When TiMnCu4Al2 (P4/mmm, #123) is calculated with DFT-r2SCAN, the optical dielectric constant (real part, 633 nm) is 2.3 and the ε″(633 nm) is 16.